## MgZnHfSnO6 (space group R3), +2.4% uniaxial strain along [0001]
WC results
calculated minimum direct energy gap: 3.138 eV